DFT (r2SCAN) predicts that Cd migration by the vacancy mechanism in TaSi2 (P6222) (on Si's site, paired with a vacancy of Si) has a QB(Cd, TS) from Bader charge analysis of -0.19 e, a Cd magnetic moment at the saddle point of 0 Bohr magnetons, a V_rel (saddle point) of 8.6 Å^3, a minimum Cd-Si distance at the transition state of 2.63 angstrom and a minimum Cd-Ta distance at the transition state of 2.71 angstrom.
optB86b-vdW on r2SCAN geometries gives Ni dissolved in hafnium (Hf) (P63/mmc) (remark: the same calculation in r2SCAN missed its lab check; this route is in doubt) an equilibrium Ea for interstitial diffusion, from the ground-state site of 1.12 eV.
PBEsol at r2SCAN's lattice predicts that the Li_Ga–Mn_Ga complex in wurtzite gallium nitride (charge -2, Cs symmetry, local vibrational mode: the highest of 8, mostly of atoms other than the defect's Li) (remark: may lie within the host's longitudinal optical band) has a harmonic wavenumber of 728 1/cm.
DFT (r2SCAN) gives an H atom (of a hydroxyl; nearest O at 0.986 and 2.37 Å; its O has In at 2.09 Å (which has 6 O), In at 2.32 Å (6 O), In at 2.39 Å (7 O)) at interstitial H (charge -1; as a hydroxyl; nearest metals In at 2.1 Å, In at 2.4 Å, In at 2.4 Å, In at 2.7 Å and In at 2.8 Å) in indium gallium oxide (amorphous, 2 In per 1 Ga) (remark: such values missed their lab check, which had only other elements; a learned potential made the glass; the structure isn't a minimum in HSE06; it may ionize in a larger cell; metals trap two of the electrons, and in HSE06 such forms are almost never as stable as charge +1) a nuclear quadrupole coupling constant C_Q of ²H of 0.238 MHz and an EFG tensor asymmetry of 0.08.
LAK on r2SCAN geometries predicts that an O atom (bonded to 3 In and 1 Ga at 1.97 to 2.20 Å) in indium gallium oxide (amorphous, 1 In per 1 Ga) (no defects, quench #8) (remark: such values missed their lab check; a learned potential made the glass) has a C_Q(¹⁷O) of -2.11 MHz.
HSE06 on r2SCAN geometries gives a Zn atom (bonded to 4 O; 3.72 Å from the defect) at interstitial H (charge -1; as H on metal; nearest metals Zn at 1.7 Å, Zn at 1.7 Å, Zn at 2.6 Å, Ga at 2.7 Å and Zn at 2.7 Å) in gallium zinc oxide (amorphous, 1 Ga per 2 Zn) (remark: such values missed their lab check; a learned potential made the glass; usually not the lowest form at this charge) a ⁶⁷Zn C_Q of 18.6 MHz.
r2SCAN molecular dynamics gives one impact of a neutral 15 eV Ar atom on reconstructed β-Si3N4(0001) surface, free of adsorbates (0° incidence, targeted 0.1 Å from the highest atom, which is N, passing 0.10 Å from N level with the top and 1.47 Å from Si 0.6 Å under the top, 0 K slab, z positive into the surface from the host's highest atom) (remark: one trajectory, not a mean) a projectile depth in the 1.3 fs snapshot of -3.39 angstrom, a projectile depth in the 8.9 fs snapshot of -2.74 angstrom, a projectile depth in the 16.8 fs snapshot of -2.09 angstrom, a projectile depth in the 25.9 fs snapshot of -1.46 angstrom, a projectile depth in the 50.4 fs snapshot of -0.85 angstrom and a projectile depth in the 92.4 fs snapshot of -1.02 angstrom.
hybrid DFT (HSE06) gives Be on Ga's site next to Hf on Ga's site in beta-Ga2O3 (C2/m) (charge +1, spin 1/2, on the Ga site with 4 O at a mean 1.84 Å and the Ga site with 6 O at a mean 2.00 Å, about C1 symmetry, nucleus: O with 1 Be at 1.61 Å and 2 Ga at 1.83 to 1.95 Å, 2.67 Å from the atom with the most spin) a smallest-magnitude principal value of the ¹⁷O hyperfine tensor of 1.14 MHz, an intermediate-magnitude principal value of the ¹⁷O hyperfine tensor of 1.34 MHz, an oxygen-17 hyperfine interaction tensor eigenvalue farthest from zero of -10.5 MHz and a core contribution to the ¹⁷O Fermi contact term of 3.03 MHz.
rev-vdW-DF2 gives the band of the skeletal bend at Mo bonded to three Cl and three O (mixed with the skeletal bend at Hf bonded to Cl and six O; one mode per cell) at the reacting site after the step O-H* + MoOCl4 → O-MoOCl3* + HCl on hydroxylated monoclinic HfO2(-111) with terminal and bridging OH densities of 2.3 and 2.3 nm⁻² respectively (cell covering 1.3 square nanometres) (remark: not checked against measurements; other bonds also changed, which the equation doesn't show; the product may have lower forms) an IIR per cell (E ⊥ surface) of 0.8 km/mol.
r2SCAN+rVV10 gives the clean GaAs(110) surface after uptake of 17.7 H atoms/nm² (simulation cell with a 1.35 nm² cross-section parallel to the surface) (remark: a rebuilt layer, which a real surface needn't reach; from a provisional projection) an ICOHP(H-As), mean for added H bonded to 1 As of -6.12 eV and an ICOBI_avg (H–As) for added H with 1 H–As bonds of 0.95.
rev-vdW-DF2 predicts that Rh(CH2CHCH2)3* dissociation to Rh(CH2CHCH2)2(CH2CHCH)* + H* on O/Rh(211) with 7.9 O atoms/nm² (1.78 nm² of surface per periodic cell) (remark: this method missed its lab check on clean surfaces' barriers) has a barrier height from the adsorbed reactant to the transition state of 0.36 eV and an ETS relative to the gas-phase reactant of -1.58 eV.
transition-state theory on rev-vdW-DF2//r2SCAN+rVV10 predicts that the reaction O-H* + InMe3 → O-InMe2* + CH4 (first ligand exchange) on Si0.5Ge0.5 (100) with each dimer carrying OH on its Si atom and H on its Ge atom, alternating from one side of the row to the other (cell cross-section 1.22 nm² parallel to the surface) (remark: r2SCAN+rVV10 missed its lab check on barriers; one random arrangement of the alloy) has a decadic logarithm of the rate per available site in 1/s, from the gas phase over the barrier, at 1 Torr and 100 °C of 2.0, a decadic logarithm of the rate per available site in 1/s, from the gas phase over the barrier, at 1 Torr and 200 °C of 1.4, a decadic logarithm of the rate per available site in 1/s, from the gas phase over the barrier, at 1 Torr and 300 °C of 1.0, a decadic logarithm of the rate per available site in 1/s, from the gas phase over the barrier, at 1 Torr and 400 °C of 0.8, a log10 k_ads→TS (k in s⁻¹) at 100 °C of 5.0 and a log10 k_ads→TS (k in s⁻¹) at 200 °C of 6.6.